When [Sb(NO3)(OH)2(H2O)2](aq) (distorted square pyramidal, singlet, ligand bound by 1 O; ligand, in any protonation state: nitrate) is calculated with ωB97M-V/SMD//B3LYP-D4 with no outer waters, the Sb–O(ligand) Wiberg bond index is 0.28, the minimum Sb–OH Wiberg bond order is 0.71, the WBI_max(Sb–OH) is 0.74, the min. Sb–O(aqua) Wiberg bond order (WBO) is 0.09 and the greatest Sb–Ow Wiberg index among the water ligands is 0.27.